Simulation summary

compound & symmetry & functional & heat of formation [eV atom⁻¹] \\
\hline
CuAlOS & P2_1/c & r2SCAN & -1.66 \\